[LAK + defect scattering theory] trigonal Ni₂Al₃ (space group P3̄m1), O interstitial defect, having pushed one Ni off its site (remark: not checked against measurements; less reliable, as a host atom has left its site): Tr(Δρ_0)/(3c) (c → 0) = 30.2 μΩ cm per at.%
[r2SCAN + defect scattering theory] hexagonal Ti₅Si₃ (space group P6₃/mcm), N at a vacancy of Si near Si on Ti's site, replacing one 4d Ti atom (remark: not checked against measurements; only the initial slope, as a whole at.% may add far less; probably only metastable against splitting into two defects): Tr(Δρ_0)/(3c) (c → 0) = 113 μΩ cm per at.%, Δρ_0,a/c in the dilute limit = 133 μΩ cm per at.%, dilute-limit defect resistivity per at.% for current along c = 73.4 μΩ cm per at.%
[r2SCAN + defect scattering theory] monoclinic Al₈Mo₃ (space group C2/m), complex formed by a N interstitial defect and a Mo monovacancy, vacancy on the 2a Mo site, cell with β = 101° (remark: not checked against measurements; only the initial slope, as a whole at.% may add far less; may not be converged with the cell's size): Tr(Δρ_0)/(3c) (c → 0) = 2270 μΩ cm per at.%, Δρ_0,a/c in the dilute limit = 1920 μΩ cm per at.%, Δρ_0,b/c in the dilute limit = 3430 μΩ cm per at.%, dilute-limit defect resistivity per at.% for current along c = 1660 μΩ cm per at.%
[PBEsol + defect scattering theory] hexagonal Zr₄Al₃ (space group P6/mmm), complex formed by an O interstitial defect and a Zr monovacancy, vacancy on the 2d Zr site (remark: not checked against measurements; only metastable, as the same atoms are lower as a pair): Tr(Δρ_0)/(3c) (c → 0) = 46.9 μΩ cm per at.%